Compound, Case, Method, Remark, Molecular adsorption energy (negative if bound) [eV]
bare TiN(100), "bis(ethylcyclopentadienyl)ruthenium adsorbed on a full inhibitor layer of acetone (bound by acetone → C3H5O* + ½ H2; 3.4 per nm²), 1.78 nm² cell", rev-vdW-DF2//r2SCAN+rVV10, not checked against measurements, -0.61
(0001) face of 4H-SiC with a single OH on every outermost silicon, "tetrakis(ethylmethylamido)hafnium adsorbed, 1.80 nm² cell", optB88-vdW//r2SCAN+rVV10, not checked against measurements; on the hexagonally stacked one of this polytype's two terraces, -1.05
clean (0001) facet of Ru, "tricarbonyl(trimethylenemethane)ruthenium adsorbed on a full inhibitor layer of benzenethiol (bound by PhSH → C6H5S* + ½ H2; 1.9 per nm²), 1.57 nm² cell", rev-vdW-DF2//r2SCAN+rVV10, not checked against measurements, -0.51
amorphous Al2O3 with 7.2 OH per nm², "Mo(CO)6 adsorbed on a full inhibitor layer of trimethoxy(phenyl)silane (bound by SiPh(OMe)3 + H* → SiC8H11O2* + CH4O; 1.8 per nm²), less one molecule per cell,, 1.11 nm² cell", HSE06-D3(BJ)//r2SCAN+rVV10, not checked against measurements; one patch of a glass that a learned potential made; the slab has a lower form, -0.86
a-InGaZnO₄ slab with 6.9 surface OH per nm², "RuO4 adsorbed, 1.16 nm² cell", HSE06-D3(BJ)//r2SCAN+rVV10, not checked against measurements; one patch of a glass that a learned potential made; the slab has a lower form, -0.83
"methylated a-SiO₂ slab modeling SiOCH, bearing 2.8 Si-CH₃ groups and 1.4 OH groups per nm²", "bis(cyclopentadienyl)nickel adsorbed on a full inhibitor layer of (dimethylamino)trimethylsilane (bound by SiMe3(NMe2) + H* → SiC3H9* + C2H7N; 0.7 per nm²), 1.45 nm² cell", rev-vdW-DF2//r2SCAN+rVV10, not checked against measurements; one patch of a glass that a learned potential made; the slab may have a lower form, -0.53
clean (0001) facet of Co, "bis(tert-butylimido)bis(dimethylamido)molybdenum adsorbed, 1.47 nm² cell", rev-vdW-DF2//r2SCAN+rVV10, this method missed its lab check on desorption, -2.19
bare Cu(111), "dimethylbis(methylcyclopentadienyl)hafnium adsorbed, 1.48 nm² cell", RPBE//r2SCAN+rVV10, not checked against measurements, 0.63
amorphous MoO3 with 4.1 OH per nm² (a model of molybdenum's native oxide), "(1-ethyl-1,4-cyclohexadiene)(ethylbenzene)ruthenium adsorbed, 1.46 nm² cell", optB88-vdW//r2SCAN+rVV10, not checked against measurements; one patch of a glass that a learned potential made, -2.38
bare Rh(111), "bis(ethylcyclopentadienyl)ruthenium adsorbed on a full inhibitor layer of (dimethylamino)trimethylsilane (bound by SiMe3(NMe2) → SiC5H14N* + ½ H2; 2.0 per nm²), less one molecule per cell,, 0.99 nm² cell", r2SCAN+rVV10, not checked against measurements; crowded by its periodic images; r2SCAN+rVV10's magnetism here may be an artefact, -1.20
bare W(110), "HfCl4 adsorbed on a full inhibitor layer of FC6H4NH2 (bound by FC6H4NH2 → C6H5NF* + ½ H2; 2.7 per nm²), less one molecule per cell,, 1.48 nm² cell", rev-vdW-DF2//r2SCAN+rVV10, not checked against measurements, -1.63
"hydroxylated monoclinic HfO2(-111), with 2.3 terminal OH and 2.3 bridging OH per nm²", "HfCl4 adsorbed on a full inhibitor layer of (dimethylamino)trimethylsilane (bound by SiMe3(NMe2) + H* → SiC3H9* + C2H7N; 3.1 per nm²), less one molecule per cell,, 1.31 nm² cell", r2SCAN+rVV10, not checked against measurements; the reference layer relaxed to a lower form, -2.54
"disordered RuO₂/Ru(0001) with 3.8 OH nm⁻², a stand-in for ruthenium's native oxide", "bis(ethylcyclopentadienyl)ruthenium adsorbed, 1.57 nm² cell", RPBE//r2SCAN+rVV10, not checked against measurements; its electronic state is in doubt; one patch of a glass that a learned potential made, 0.52
a-Si₃N₄ with an areal density of 4.3 per nm² for NH₂ and 4.3 per nm² for NH, "(cyclopentadienyl)tris(dimethylamido)hafnium adsorbed on a full inhibitor layer of octylphosphonic acid (bound by OctPO3H2 + NH2* → PC8H18O3* + NH3; 4.3 per nm²), 1.16 nm² cell", optB88-vdW//r2SCAN+rVV10, not checked against measurements; one patch of a glass that a learned potential made; the slab has a lower form, -0.89
Mo(110) surface covered by half a monolayer of oxygen on triply coordinated sites in a (2×1) pattern, "tetrakis(dimethylamido)hafnium adsorbed on a full inhibitor layer of aniline (bound by aniline → C6H6N* + ½ H2; 3.9 per nm²), 1.82 nm² cell", rev-vdW-DF2//r2SCAN+rVV10, not checked against measurements, -0.66
hydroxylated (0001) face of hexagonal La₂O₃ at an areal OH density of 10.0 nm⁻², "(cyclopentadienyl)tris(dimethylamido)hafnium adsorbed, 1.20 nm² cell", rev-vdW-DF2//r2SCAN+rVV10, "not checked against measurements; includes a rearrangement of the surface; the slab has a lower form; the surface has many forms, and lower ones may exist", -1.01
bare TiC(100), "tricarbonyl(trimethylenemethane)ruthenium adsorbed on a full inhibitor layer of butanethiol (bound by BuSH → C4H9S* + H*; 2.5 per nm²), 1.21 nm² cell", optB88-vdW//r2SCAN+rVV10, not checked against measurements, -0.80
clean (111) facet of Ir, "HfCl4 adsorbed on a full inhibitor layer of butanethiol (bound by BuSH → C4H9S* + ½ H2; 5.7 per nm²), less one molecule per cell,, 1.59 nm² cell", optB88-vdW//r2SCAN+rVV10, not checked against measurements, -0.82
bare Pt(111), "tricarbonyl(trimethylenemethane)ruthenium adsorbed on a full inhibitor layer of acetic acid (bound by AcOH → C2H3O2* + ½ H2; 7.2 per nm²), less one molecule per cell,, 1.67 nm² cell", optB88-vdW//r2SCAN+rVV10, not checked against measurements, -0.68
hydroxylated w-ZnO(0001) with 5.6 bridging OH nm⁻², "Mo(CO)6 adsorbed, 1.08 nm² cell", ωB97M-V//r2SCAN+rVV10, not checked against measurements; the polar slab has an unscreened field, -0.59
OH-terminated a-WO₃ (4.1 OH/nm²) as a model for tungsten native oxide, "HfCl4 adsorbed on a full inhibitor layer of butylphosphonic acid (bound by BuPO3H2 + OH* → PC4H10O3* + H2O; 1.4 per nm²), 1.46 nm² cell", HSE06-D3(BJ)//r2SCAN+rVV10, "not checked against measurements; one patch of a glass that a learned potential made; the adsorbed precursor has a lower state, perhaps behind a barrier", -1.28
"Si(100)-(2×1):NH₂,H (one pair per dimer, NH₂ confined to one side of the dimer row)", "(cyclopentadienyl)tris(dimethylamido)hafnium adsorbed, 1.18 nm² cell", HSE06-D3(BJ)//r2SCAN+rVV10, not checked against measurements, -0.82